Crystal	Symmetry	System	Theory	Remark	γ_surf [J m⁻²]
tetragonal Ru5Hf4Y	P4/mmm, no. 123	(110) face, thickness t = 9.1 Å	r²SCAN+SOC	doubtful: it includes the strain energy of another functional's geometry	2.38